formula  symmetry  theory  remark  magnetization M [μB/atom]
CaLaInSnO6  Pc  r2SCAN meta-GGA  -  0.00
FeOsAl4  I41/amd  r2SCAN meta-GGA  -  0.00
SnNb2SeS4  P-1  r2SCAN+rVV10  -  0.00
ScHfTaO6  Pbcn  HSE06 hybrid DFT  -  0.00
FePd3In  Cmmm  r2SCAN meta-GGA  the magnetic order is undecided  0.77
CrRuRh2InAs12  P-1  r2SCAN meta-GGA  -  0.17
Bi2NiGeO6  R3  r2SCAN meta-GGA  -  0.00
Sr3Ga2As2S2  R-3m  r2SCAN meta-GGA  -  0.00